Simulation summary

harmonic transition-state theory on r2SCAN+rVV10//rev-vdW-DF2 run on COH* → CO* + H* on Ni/Si-terminated NiSi(111) (remark: the same calculation in rev-vdW-DF2 missed its lab check on barriers) finished: 200 °C forward rate constant, log10(k/s⁻¹) = 8.9, 300 °C forward rate constant, log10(k/s⁻¹) = 9.4, 400 °C forward rate constant, log10(k/s⁻¹) = 9.9, log10 of the backward rate constant in site⁻¹ s⁻¹ at 300 °C and unit coverages = 0.5
harmonic transition-state theory on r2SCAN+rVV10//rev-vdW-DF2 run on *AlH₂I → *AlH₂ + *I over Mo(110) (remark: the same calculation in rev-vdW-DF2 missed its lab check on barriers; a bond is so stretched that an adsorbate may be little more than its pieces) finished: 200 °C forward rate constant, log10(k/s⁻¹) = 11.9, 300 °C forward rate constant, log10(k/s⁻¹) = 12.0, 400 °C forward rate constant, log10(k/s⁻¹) = 12.0
harmonic transition-state theory on RPBE//rev-vdW-DF2 run on surface reaction CH₃NC(ads) + O(ads) → CH₂NC(ads) + OH(ads) on Cu(111) finished: log₁₀(k_1/s⁻¹), forward step, per site with θ = 1 for each adsorbed reactant, T = 200 °C = 5.7, log₁₀(k_1/s⁻¹), forward step, per site with θ = 1 for each adsorbed reactant, T = 300 °C = 6.8, log₁₀(k_1/s⁻¹), forward step, per site with θ = 1 for each adsorbed reactant, T = 400 °C = 7.5, log10 of the backward rate constant in site⁻¹ s⁻¹ at 300 °C and unit coverages = 9.0
harmonic transition-state theory on rev-vdW-DF2 run on reaction Ru(EtCp)(dmpd)* → Ru(EtCp)* + dmpd* on Ru(10-15), dmpd: 2,4-dimethylpentadienyl (remark: this method missed its lab check on barriers; the barrier may be far too high, as the path may not begin at the reactant's lowest pose) finished: 200 °C forward rate constant, log10(k/s⁻¹) = 6.7, 300 °C forward rate constant, log10(k/s⁻¹) = 7.7, 400 °C forward rate constant, log10(k/s⁻¹) = 8.5, log10 of the backward rate constant in site⁻¹ s⁻¹ at 300 °C and unit coverages = -13.6, reactive sticking coefficient at 300 °C (log10) = 0.0